Cd(OH)2 (Cm)
functional: r2SCAN
O–H nearest-neighbor distance: 0.96 angstrom
Cd–O nearest-neighbor distance: 2.25 angstrom

ordered CaAu2Ga1.5Al0.5 (P-4m2)
functional: r2SCAN
Vzz(Ca): 0.80 ×10²¹ V/m²
quadrupole asymmetry parameter for calcium: 0.32
abs(CQ) for Ca: 0.792 MHz
highest zero-field quadrupole resonance frequency of the Ca nuclei: 0.168 MHz
Vzz(Al): -1.03 ×10²¹ V/m²
quadrupole asymmetry parameter for aluminum: 0.00

CuCo(PO4)2 (P21/m)
functional: r2SCAN+U
Bader partial charge averaged over Cu sites: 1.39 e
Bader partial charge averaged over Co sites: 1.84 e
Bader partial charge averaged over P sites: 3.87 e
Bader partial charge averaged over O sites: -1.37 e

Ba2TeCl2 (P-3m1)
functional: r2SCAN+rVV10
in-plane (ab) hole effective mass: 1.5 m_0
hole mass parallel to the c-axis: 34 m_0